{"formula": "H-covered Si(001)-2×1, with its top layer of Ge", "case": "reaction H* + H* → H2(g) (recombinative desorption) at neighbouring atoms of two dimers in one row (Ge-H and Ge-H), 2.36 nm² cell", "xc": "transition-state theory on RPBE//r2SCAN+rVV10", "remark": "r2SCAN+rVV10 missed its lab check on barriers", "log₁₀ of the first-order rate constant for barrier crossing at 400 °C, in s⁻¹": 3.9, "log₁₀ of the first-order rate constant for barrier crossing at 600 °C, in s⁻¹": 6.3, "log₁₀ of the first-order rate constant for barrier crossing at 800 °C, in s⁻¹": 7.9, "log₁₀ of the first-order rate constant for barrier crossing at 1000 °C, in s⁻¹": 8.9}
{"formula": "bare Ru(0001)", "case": "reaction RuO4 → RuO3* + O* at a full inhibitor layer of butanal (bound by butanal → C4H7O* + ½ H2; 3.8 per nm²), 1.57 nm² cell, gas at 10 Pa", "xc": "transition-state theory on rev-vdW-DF2//r2SCAN+rVV10", "remark": "not checked against measurements; from a constrained structure, not a true saddle; the adsorbed precursor is ionized, so this holds only at about one per cell; the inhibitors move aside, over an unknown barrier; the rate leaves out the wait in a deeper state, so may be far too fast; the top may be a constrained point on the way into the layer; with estimated vibrations", "log₁₀ of the net reaction rate per surface site (s⁻¹) at 150 °C, side reactions ignored": 2.1, "log₁₀ of the net reaction rate per surface site (s⁻¹) at 250 °C, side reactions ignored": 1.9, "log₁₀ of the net reaction rate per surface site (s⁻¹) at 350 °C, side reactions ignored": 1.7}
{"formula": "bare W(110) surface", "case": "reaction Mo(CO)6 → Mo(CO)5* + CO* at a full inhibitor layer of hexanethiol (bound by HexSH → C6H13S* + ½ H2; 6.1 per nm²), 1.48 nm² cell", "xc": "optB88-vdW//r2SCAN+rVV10", "remark": "not checked against measurements; other bonds change too; the inhibitors move aside, over an unknown barrier; the top may be a constrained point on the way into the layer", "transition-state level, with the zero of energy at the separated reactants [eV]": 3.21, "inhibitor-induced shift in transition-state energy (inhibited minus uninhibited surface, each at its best site) [eV]": 7.71}
{"formula": "gas-phase ion-pair formation e⁻ + SnH2(PMe3) → SnH2⁻ + PMe3⁺ + e⁻", "xc": "r2SCAN-D4//ωB97X-D3(BJ)", "remark": "not checked against measurements", "0 K thermochemical threshold energy [eV]": 7.49}
{"formula": "β-Si3N4 (10-10) facet taken from the bare state to a loading of 1.5 adsorbed HF per nm²", "case": "1.32 nm² cell", "xc": "r2SCAN+rVV10", "remark": "a rebuilt layer, which a real surface needn't reach; from a provisional projection", "initial mean ICOHP of intact N–Si backbonds, surface N later bonded to 1 added H [eV]": -10.63, "ICOHP_avg,after of retained N–Si back bonds for surface N coordinated by 1 added H [eV]": -8.66}
{"formula": "loss of one H atom from adsorbed HCOOH to the Ir(111) surface, leaving HCOO* and H*, at a fluorine precoverage of 11.6 atoms per nm²", "case": "1.03 nm² cell", "xc": "RPBE//rev-vdW-DF2", "remark": "not checked against measurements", "ΔE_r (each adsorbed species calculated separately) [eV]": 0.25}
{"formula": "the gas-phase dissociative electron attachment e⁻ + Ru(C4H6)(CO)3 → Ru(CO)3⁻ + 1,3-C4H6", "case": "ligand: butadiene", "xc": "r2SCAN-D4//ωB97X-D3(BJ)", "remark": "not checked against measurements", "0 K thermochemical threshold energy [eV]": 0.75}
{"formula": "electron-impact cracking of SiF2(OSiH3) gas to SiF2⁺ + SiH3O + 2e⁻", "xc": "PBE0-D3(BJ)//ωB97X-D3(BJ)", "remark": "not checked against measurements", "0 K thermochemical threshold energy [eV]": 14.25}
{"formula": "underdense amorphous InGaZnO4 of density 5.24 g/cm³", "case": "H atom (neighbours In at 1.79 Å (which has 4 O), In at 2.14 Å (5 O); nearest O at 2.62 and 2.77 Å) at an O vacancy holding two H (charge +1; as two H on metals; the missing O was bonded to 2 In and 2 Zn; nearest metals In at 2.0 Å, In at 2.2 Å, Zn at 2.2 Å, Zn at 2.3 Å and Ga at 3.4 Å)", "xc": "HSE06 on r2SCAN geometries", "remark": "a learned potential made the glass; this form is never the stable one in HSE06", "isotropic ¹H HFCC [MHz]": 4.2, "principal value of A(¹H) with the smallest magnitude [MHz]": 2.1, "intermediate-magnitude principal value of the ¹H hyperfine tensor [MHz]": 2.7, "¹H hyperfine interaction along the principal axis of strongest coupling [MHz]": 7.6}
{"formula": "gaseous MoOF4", "case": "name: tetrafluorooxomolybdenum", "xc": "CCSD(T)//ωB97X-D3(BJ)", "remark": "not checked against measurements", "vertical ionization energy [eV]": 14.59, "adiabatic ionization energy [eV]": 13.24, "E(neutral) − E(anion) with both at the neutral equilibrium geometry [eV]": 2.84, "EA (adiabatic) [eV]": 3.43, "VDE of the anion [eV]": 3.85}
{"formula": "Al2Sc", "sg": "No. 227", "case": "N_i center", "xc": "LAK + defect scattering theory", "remark": "not checked against measurements", "Δρ_0/c in the dilute limit [μΩ cm per at.%]": 24.7}
{"formula": "CH3N(C)CH2CCH2(ads) → CH3N(C)CH2CCH(ads) + H(ads) on the Ni(111) surface", "xc": "r2SCAN+rVV10//rev-vdW-DF2", "remark": "not checked against measurements", "ΔE_r (each adsorbed species calculated separately) [eV]": -0.75}